Formula	Symmetry	System	Method	Scalar surface stress ½ Tr f (positive if tensile) [N/m]
SrZrP2 (strontium zirconium phosphide)	R-3m	(0001)-oriented surface, terminated by a half-occupied layer of Sr over P	r²SCAN	0.3